Simulation summary

When WMoN2 (space group Cc) is calculated with SevenNet-0 (machine-learned potential), the shear modulus (Hill average) is 140.4 GPa, the Young's modulus (Hill average) is 373.5 GPa, the Poisson's ratio (Hill average) is 0.330, the longitudinal speed of sound in a polycrystal is 6.705 km/s, the transverse speed of sound in a polycrystal is 3.375 km/s and the elastic Debye temperature is 516.7 K.
We ran WC on BaCaNb2O6 (space group P4/mmm) (-1% biaxial strain in the (001) plane) and found that its density of states within about 0.2 eV of the Fermi level is 0.242 states/eV per atom.
We ran PBE on Ru2PbCaO6 (space group P4/mmm) and found that its volume is 12 Å³/atom.
We ran GFN1-xTB (tight binding) on W3NbS8 (space group P-6m2) (+1% [0001] uniaxial strain) and found that its density of states within about 0.4 eV of the Fermi level is 0.265 states/eV per atom, its energy relative to the unstrained cell is 0.408 meV/atom and its uniaxial stress, positive in tension is 0.772 GPa.
When WMoS2Te2 (space group P-6m2) (+1.6% biaxial strain in the (10-10) plane) is calculated with rev-vdW-DF2, the lattice constant c is 13.46 Å, the density is 7.519 g/cm³, the mean distance to the nearest neighbour is 2.581 Å, the shortest distance from Mo to its first shell of neighbours is 2.451 Å, the longest distance from Mo to its first shell of neighbours is 2.468 Å and the strain normal to the (10-10) plane is -0.540 %.
When a sheet of Sb2Te3 is calculated with PBE+D4, the electron affinity is 4.1 eV.
We ran PBE on InP2N3 (space group Cm) and found that its density is 4.067 g/cm³, its mean distance to the nearest neighbour is 1.765 Å, its lattice constant a is 4.925 Å, its lattice constant b is 8.640 Å, its lattice constant c is 4.839 Å and its β of the conventional cell is 119.8 °.
We ran PBE on ordered Ca0.5Sr0.5ZrO3 (space group P4/mmm) and found that its energy of formation is -3.2 eV/atom.
We ran PBEsol on ordered In0.2Al0.8P0.4As0.6 (space group R3m) (-1% [0001] uniaxial strain) and found that its hole mass (harmonic mean over directions) is 0.259 m_e, its energy relative to the unstrained cell is 0.911 meV/atom and its uniaxial stress, positive in tension is -1.257 GPa.
When PtNiSi (space group F-43m) is calculated with PBEsol, the energy of formation is -0.2 eV/atom.
We ran HSE06@PBE on ordered Cd0.5Zn0.5Cl2 (space group C2/m) ((100) in-plane biaxial strain of +2.4%, no out-of-plane cell relaxation) and found that its calculated smallest direct gap is 4.920 eV.
When O3-type sodium chromium oxide (in the NaMoO2 lattice) is calculated with LDA, the largest spin moment on one atom is 2.724 μB.
We ran r2SCAN on ordered Mg0.2Zn0.8O (space group Imm2) (+2.4% [010] uniaxial strain) (remark: doubtful) and found that its hole mass (harmonic mean over directions) is 0.747 m_e.
We ran PBEsol on TaBaO3 (space group Pm-3m) and found that its energy of formation is -3.0 eV/atom.
When ordered Ge1.5Si0.5C (space group P3m1) is calculated with r2SCAN+rVV10, the lattice constant a is 3.045 Å, the lattice constant c is 11.45 Å, the density is 4.875 g/cm³, the mean distance to the nearest neighbour is 1.976 Å, the shortest distance from Ge to its first shell of neighbours is 1.975 Å and the longest distance from Ge to its first shell of neighbours is 2.513 Å.
When ordered W0.5Mo0.5S1.25Se0.75 (space group P3m1) is calculated with GFN1-xTB (tight binding) (remark: doubtful: it relaxed to a cell whose proportions differ from the given one's by over 8%), the lowest optical phonon at the zone centre (negative if imaginary) is 14.46 cm⁻¹.
We ran AM05 on NiRb2Te2 (space group Immm) (sheared by +4.5% between the [100] and [010] axes) and found that its energy relative to the unstrained cell is 3.068 meV/atom and its shear stress is 0.645 GPa.
When ordered Mg0.375Zn0.625S0.5Se0.5 (space group Pm) is calculated with PBE+D3, the hole mass (harmonic mean over directions) is 0.396 m_e.
We ran PBE on B20 iron monosilicide (under 8 GPa pressure) and found that its volume is 11 Å³/atom.
We ran r2SCAN on AlAs (aluminium arsenide) (-1.5% biaxial strain parallel to (110)) and found that its calculated band gap is 1.6 eV. In the lab, unstrained AlAs (zincblende, F-43m) shows a band gap of 2.15 eV (298 K).
When anhydrite (calcium sulphate) (space group Cmcm) (-1.6% biaxial strain parallel to (001)) is calculated with PBEsol, the calculated band gap is 6.2 eV.
We ran r2SCAN on Nb2Ta2HfN5 (space group I4mm) (-0.75% biaxial strain parallel to (001)) and found that its calculated band gap is 0.0 eV.
We ran HSE06@PBE on SnHfGe4Si2O16 (space group C2/m) and found that its calculated smallest direct gap is 4.023 eV.
When Cu3Ni2Co (space group Pmmm) (-2% [010] uniaxial strain) is calculated with LDA (VWN), the net moment is 0.4 μB/atom.